| Compound | System | Theory | Remark | Result |
|---|---|---|---|---|
| amorphous indium gallium zinc oxide with an atomic ratio of In:Ga:Zn = 5:1:6 | O atom (bonded to 2 In and 1 Zn; 3.57 Å from the defect) at an O vacancy (charge 0; the missing O was bonded to 1 In, 1 Ga and 2 Zn; nearest metals Ga at 1.7 Å, In at 1.8 Å, Zn at 1.9 Å, Zn at 2.8 Å and Zn at 2.9 Å) | LAK on r2SCAN geometries | such values missed their lab check; a learned potential made the glass | electric quadrupole coupling constant C_Q of the O-17 nucleus 4.57 MHz |
| low-density amorphous InGaZnO4 (5.53 g/cm³) | O atom (bonded to 1 In, 1 Ga and 2 Zn at 1.84 to 2.23 Å), melt-quench model no. 4, without defects | HSE06 on r2SCAN geometries | such values missed their lab check; a learned potential made the glass | electric quadrupole coupling constant C_Q of the O-17 nucleus -3.16 MHz |
| amorphous GaZnO_x (Ga/Zn = 1/1) | O atom (bonded to 2 Ga and 1 Zn; 3.62 Å from the defect) at an O vacancy holding one H (charge +1; as H on metal; the missing O was bonded to 2 Ga and 1 Zn; nearest metals Zn at 1.9 Å, Ga at 2.1 Å, Ga at 2.2 Å, Ga at 3.2 Å and Zn at 3.2 Å) | DFT-r2SCAN | such values missed their lab check; a learned potential made the glass | electric quadrupole coupling constant C_Q of the O-17 nucleus 4.76 MHz; EFG tensor asymmetry 0.52 |
| amorphous InZnO_x (In/Zn = 5/1) | O atom (bonded to 3 In and 1 Zn; 2.57 Å from the defect) at an O vacancy holding two H (charge +2; as one H on metal and a hydroxyl; the missing O was bonded to 4 In and 1 Zn; nearest metals Zn at 2.0 Å, In at 2.3 Å, In at 2.6 Å, In at 2.7 Å and In at 2.8 Å) | LAK on r2SCAN geometries | such values missed their lab check; a learned potential made the glass | electric quadrupole coupling constant C_Q of the O-17 nucleus 2.30 MHz |
| amorphous indium gallium zinc oxide with an atomic ratio of In:Ga:Zn = 5:1:3 | O atom (bonded to 2 In and 2 Zn; to 2 In and 3 Zn without the defect; 3.06 Å from the defect) at interstitial H (charge -1; as a hydroxyl; nearest metals Zn at 2.6 Å, In at 2.6 Å, Zn at 3.0 Å, In at 3.0 Å and In at 3.2 Å) | HSE06 on r2SCAN geometries | such values missed their lab check; a learned potential made the glass; it may ionize in a larger cell; metals trap two of the electrons, and in HSE06 such forms are almost never as stable as charge +1; includes a lasting rearrangement of the glass | electric quadrupole coupling constant C_Q of the O-17 nucleus -1.85 MHz |
| amorphous indium gallium zinc oxide with an atomic ratio of In:Ga:Zn = 3:2:1 | O atom (bonded to 1 In and 2 Ga; 2.63 Å from the defect) at interstitial H (charge -1; as H on metal; nearest metals Ga at 1.6 Å, In at 2.5 Å, In at 2.7 Å, Ga at 3.2 Å and Ga at 3.3 Å) | DFT-r2SCAN | such values missed their lab check; a learned potential made the glass; usually not the lowest form at this charge; includes a lasting rearrangement of the glass | electric quadrupole coupling constant C_Q of the O-17 nucleus 4.77 MHz; EFG tensor asymmetry 0.46 |
| amorphous In-Ga-Zn oxide (In:Ga:Zn = 1:3:2) | O atom (bonded to 1 In, 1 Ga and 1 Zn; 3.73 Å from the defect) at interstitial H (charge -1; as a hydroxyl; nearest metals Zn at 2.6 Å, In at 2.6 Å, In at 2.7 Å, Ga at 3.0 Å and Ga at 3.1 Å) | LAK on r2SCAN geometries | such values missed their lab check; a learned potential made the glass; metals trap two of the electrons, and in HSE06 such forms are almost never as stable as charge +1 | electric quadrupole coupling constant C_Q of the O-17 nucleus 4.82 MHz |
| amorphous indium gallium zinc oxide with an atomic ratio of In:Ga:Zn = 3:1:2 | O atom (bonded to 1 In, 1 Ga and 1 Zn at 1.94 to 2.16 Å), melt-quench model no. 2, without defects | r2SCAN with semicore states | such values missed their lab check; a learned potential made the glass | electric quadrupole coupling constant C_Q of the O-17 nucleus -4.05 MHz |
| amorphous indium gallium zinc oxide with an atomic ratio of In:Ga:Zn = 1:2:1 | O atom (bonded to 1 In and 2 Ga at 1.84 to 2.08 Å), melt-quench model no. 3, without defects | r2SCAN with semicore states | such values missed their lab check; a learned potential made the glass | electric quadrupole coupling constant C_Q of the O-17 nucleus 6.65 MHz |
| amorphous InZnO_x (In/Zn = 1/1) | O atom (bonded to 2 In and 2 Zn at 2.01 to 2.21 Å), melt-quench model no. 4, without defects | LAK on r2SCAN geometries | such values missed their lab check; a learned potential made the glass | electric quadrupole coupling constant C_Q of the O-17 nucleus -1.04 MHz |
| amorphous InZnO_x (In/Zn = 2/1) | O atom (bonded to 3 In and 1 Zn; 3.26 Å from the defect) at an O vacancy holding one H (charge +1; as H on metal; the missing O was bonded to 3 In; nearest metals In at 2.0 Å, In at 2.1 Å, In at 2.8 Å, In at 3.3 Å and In at 3.7 Å) | HSE06 on r2SCAN geometries | such values missed their lab check; a learned potential made the glass; the sign means little, as η is near 1 | electric quadrupole coupling constant C_Q of the O-17 nucleus 3.15 MHz |
| amorphous indium gallium zinc oxide with an atomic ratio of In:Ga:Zn = 2:2:1 | O atom (bonded to 2 Ga and 2 Zn at 1.92 to 2.13 Å), melt-quench model no. 6, without defects | HSE06 on r2SCAN geometries | such values missed their lab check; a learned potential made the glass | electric quadrupole coupling constant C_Q of the O-17 nucleus -3.46 MHz |
| amorphous In-Ga-Zn oxide (In:Ga:Zn = 4:2:3) | O atom (bonded to 3 In and 1 Zn; 3.31 Å from the defect) at an O vacancy holding one H (charge +1; as H on metal; the missing O was bonded to 1 In, 1 Ga and 2 Zn; nearest metals Zn at 1.8 Å, Zn at 2.1 Å, In at 2.5 Å, Ga at 2.9 Å and Zn at 3.4 Å) | HSE06 on r2SCAN geometries | such values missed their lab check; a learned potential made the glass; the sign means little, as η is near 1 | electric quadrupole coupling constant C_Q of the O-17 nucleus -2.10 MHz |
| amorphous indium gallium zinc oxide with an atomic ratio of In:Ga:Zn = 1:1:2 | O atom (bonded to 1 In, 1 Ga and 1 Zn; 2.61 Å from the defect) at interstitial H (charge +1; as a hydroxyl; nearest metals Zn at 2.5 Å, Zn at 2.6 Å, In at 2.7 Å, In at 2.8 Å and Ga at 2.9 Å) | DFT-r2SCAN | such values missed their lab check; a learned potential made the glass; includes a lasting rearrangement of the glass | electric quadrupole coupling constant C_Q of the O-17 nucleus 5.60 MHz; EFG tensor asymmetry 0.48 |
| amorphous InGaO_x (In/Ga = 3/1) | O atom (bonded to 2 In and 1 Ga at 1.82 to 2.13 Å), melt-quench model no. 3, without defects | LAK on r2SCAN geometries | such values missed their lab check; a learned potential made the glass | electric quadrupole coupling constant C_Q of the O-17 nucleus -2.97 MHz |
| amorphous InZnO_x (In/Zn = 1/3) | O atom (bonded to 4 Zn; 3.18 Å from the defect) at an O vacancy holding one H (charge +1; as H on metal; the missing O was bonded to 1 In and 3 Zn; nearest metals Zn at 1.9 Å, Zn at 1.9 Å, Zn at 2.5 Å, In at 2.7 Å and In at 3.3 Å) | DFT-r2SCAN | such values missed their lab check; a learned potential made the glass; the structure isn't a minimum in HSE06 | electric quadrupole coupling constant C_Q of the O-17 nucleus 2.63 MHz; EFG tensor asymmetry 0.53 |
| amorphous form of In2O3 | O atom (bonded to 4 In at 2.09 to 2.22 Å), melt-quench model no. 4, without defects | r2SCAN with semicore states | such values missed their lab check; a learned potential made the glass | electric quadrupole coupling constant C_Q of the O-17 nucleus 2.74 MHz |
| amorphous indium gallium zinc oxide with an atomic ratio of In:Ga:Zn = 2:1:1 | O atom (bonded to 2 In, 1 Ga and 1 Zn at 1.85 to 2.33 Å), melt-quench model no. 2, without defects | HSE06 on r2SCAN geometries | such values missed their lab check; a learned potential made the glass | electric quadrupole coupling constant C_Q of the O-17 nucleus -2.76 MHz |
| amorphous In-Ga-Zn oxide (In:Ga:Zn = 1:3:6) | O atom (bonded to 1 Ga and 2 Zn; 2.69 Å from the defect) at an O vacancy holding one H (charge +1; as H on metal; the missing O was bonded to 1 Ga and 2 Zn; nearest metals Ga at 1.8 Å, Zn at 1.9 Å, Zn at 2.3 Å, Zn at 2.6 Å and Ga at 3.3 Å) | HSE06 on r2SCAN geometries | such values missed their lab check; a learned potential made the glass | electric quadrupole coupling constant C_Q of the O-17 nucleus 3.99 MHz |
| amorphous In-Ga oxide (In:Ga = 1:1) | O atom (bonded to 1 In and 2 Ga at 1.82 to 2.16 Å), defect-free, quenched sample 3 | r2SCAN with semicore states | such values missed their lab check; a learned potential made the glass | electric quadrupole coupling constant C_Q of the O-17 nucleus 5.16 MHz |
| amorphous indium gallium zinc oxide with an atomic ratio of In:Ga:Zn = 1:4:1 | O atom (bonded to 2 In and 1 Ga; 2.87 Å from the defect) at interstitial H (charge -1; as a hydroxyl; nearest metals Ga at 2.6 Å, In at 2.7 Å, In at 2.8 Å, In at 2.9 Å and Zn at 2.9 Å) | DFT-r2SCAN | such values missed their lab check; a learned potential made the glass; metals trap two of the electrons, and in HSE06 such forms are almost never as stable as charge +1; includes a lasting rearrangement of the glass | electric quadrupole coupling constant C_Q of the O-17 nucleus 4.85 MHz; EFG tensor asymmetry 0.67 |
| amorphous GaZnO_x (Ga/Zn = 1/2) | O atom (bonded to 2 Ga and 1 Zn; 2.84 Å from the defect) at an O vacancy holding one H (charge -1; as H on metal; the missing O was bonded to 2 Ga and 2 Zn; nearest metals Ga at 1.8 Å, Zn at 2.6 Å, Zn at 2.8 Å, Zn at 3.3 Å and Zn at 3.4 Å) | LAK on r2SCAN geometries | such values missed their lab check; a learned potential made the glass; metals trap two of the electrons, and in HSE06 such forms are almost never as stable as charge +1; includes a lasting rearrangement of the glass | electric quadrupole coupling constant C_Q of the O-17 nucleus 4.65 MHz |
| amorphous In-Ga-Zn oxide (In:Ga:Zn = 2:3:1) | O atom (bonded to 1 In and 2 Ga; 2.83 Å from the defect) at an O vacancy (charge 0; the missing O was bonded to 1 In and 2 Ga; nearest metals Ga at 1.5 Å, Ga at 1.5 Å, In at 2.3 Å, Ga at 2.7 Å and Ga at 3.5 Å) | HSE06 on r2SCAN geometries | such values missed their lab check; a learned potential made the glass; the sign means little, as η is near 1 | electric quadrupole coupling constant C_Q of the O-17 nucleus 3.90 MHz |
| amorphous form of Ga2O3 | O atom (bonded to 3 Ga at 1.80 to 2.04 Å), melt-quench model no. 3, without defects | HSE06 on r2SCAN geometries | such values missed their lab check; a learned potential made the glass | electric quadrupole coupling constant C_Q of the O-17 nucleus 5.75 MHz |
| amorphous indium gallium zinc oxide with an atomic ratio of In:Ga:Zn = 4:1:1 | O atom (bonded to 2 In, 1 Ga and 1 Zn; 2.80 Å from the defect) at an O vacancy (charge +2; the missing O was bonded to 3 In and 1 Zn; nearest metals Zn at 2.1 Å, In at 2.4 Å, In at 2.7 Å, In at 2.8 Å and Ga at 3.2 Å) | HSE06 on r2SCAN geometries | such values missed their lab check; a learned potential made the glass; includes a lasting rearrangement of the glass; the sign means little, as η is near 1 | electric quadrupole coupling constant C_Q of the O-17 nucleus 2.15 MHz |